DFT results

transition-state theory on optB88-vdW//r2SCAN+rVV10 run on methylated amorphous SiO2 (a model of SiOCH), with 2.8 Si-CH3 and 1.4 OH per nm², reaction O-H* + AlH3(NMe3) → O-AlH2(NMe3)* + H2 (AlH3(NMe3) = trihydrido(trimethylamine)aluminium) at a full inhibitor layer of (dimethylamino)trimethylsilane (bound by SiMe3(NMe2) + H* → SiC3H9* + C2H7N; 0.7 per nm²), 1.45 nm² cell, gas at 10 Pa (remark: not checked against measurements; one patch of a glass that a learned potential made; the slab may have a lower form; with estimated vibrations) finished: log10 of the net turnover frequency in s⁻¹ at 150 °C, neglecting competing reactions = -10.4, log10 of the net turnover frequency in s⁻¹ at 250 °C, neglecting competing reactions = -8.6, log10 of the net turnover frequency in s⁻¹ at 350 °C, neglecting competing reactions = -7.3